Computed values

Ti$_2$VCN$_2$ (P$\bar{3}$m1), +1.6% uniaxial strain along [0001], other dimensions held
functional: optB88-vdW
remark: doubtful
density of states within about 0.2 eV of the Fermi energy: 0.500 states/eV per atom

NiAs-type AlP (P6$_3$/mmc)
functional: DFT (PBE)
density of states within about 0.2 eV of the Fermi energy: 0.166 states/eV per atom
Fermi-surface average of v$_F$: 5.766 10⁵ m/s

LaNi4Zn (P-6m2)
functional: DFT (PBEsol)
density of states within about 0.2 eV of the Fermi energy: 0.735 states/eV per atom

rhombohedral Sb (R-3m), +2.25% biaxial strain in the (11-20) plane, other dimensions held
functional: DFT (PBE)
remark: doubtful: the k-mesh, or the interpolation on it, may be too coarse
density of states within about 0.2 eV of the Fermi energy: 0.065 states/eV per atom